{"formula": "PdTiCu2", "sg": "P4/mmm", "case": "on the lattice of Cu2ZrPd", "xc": "revTPSS", "calculated band gap [eV]": 0.0}
{"formula": "OsV2O6", "sg": "P42/mnm", "xc": "r²SCAN", "largest spin moment on one atom [μB]": 1.660}